Calculated properties

formula, symmetry, case, functional, remark, result
indium scandium aluminum nitride InSc₂Al₄N₇, R3m, -, GGA-PBEsol, -, CBM effective mass 0.37 mₑ
C₄H₁₂F₄O₂Se₂Sn₂, P-1, under an applied pressure of 0.5 GPa, HSE06+D3(BJ), -, calculated E_g 4.74 eV
hafnium ruthenium antimonide Hf₃Ru₄Sb, R-3m, -, r²SCAN, doubtful, c 22.41 angstrom
ZrSi3S8, P2/m, -, SevenNet-0+D3(BJ) (machine-learned potential), -, total energy with respect to the P-3m1-ordered phase 1.130 meV per atom
Ba2Hg4Si3GeO14, Pm, -, r²SCAN, -, theoretical density 6.609 g/cm^3; average nearest-neighbor distance 1.843 angstrom; lattice constant a 7.108 angstrom; unit cell dimension b 7.179 angstrom; c 7.971 angstrom; cell angle beta (conventional cell) 115.8 degrees
KHBr₂, I4/mcm, shear strain of +1.5% between the [001] and [100] directions, G0W0+BSE, -, RI at 589 nm (incl. excitons) 1.772
sodium lithium platinum oxide NaLi₃PtO₄, P1, "Cm-type order, 38% pairs of dissimilar atoms", WC, doubtful: it includes the strain energy of another functional's geometry, "E − E(Cm order, 58% unlike pairs) 81.10 meV per atom"
C₆H₇NO₃, P2₁/m, -, r²SCAN+D3(BJ), doubtful: two programs disagree under rVV10, unit cell dimension b 6.094 angstrom
Cd2Zn2SeTe3, P-4m2, -, PBEsol0, -, calculated direct band gap 2.194 eV; median optical transition energy 5.881 eV
TiCoPtAl, F-43m, -, GGA-PBEsol, -, maximum local spin moment 1.238 Bohr magnetons; MCA energy (positive for easy-axis anisotropy) 0.000 meV per atom; magnetocrystalline anisotropy energy per unit volume (positive values favor an easy axis) 0.000 MJ/m³; orbital magnetic moment of the most magnetic element 0.029 Bohr magnetons
rhombohedral As, -, +2% strain applied along the [1-100] axis, LDA, -, E_strain 2.186 meV per atom; uniaxial stress σ (positive in tension) 1.820 GPa
lithium manganese chloride Li₂MnCl₄, I-4, -, GGA-PBEsol, -, cell volume per atom 23.4 Å3/atom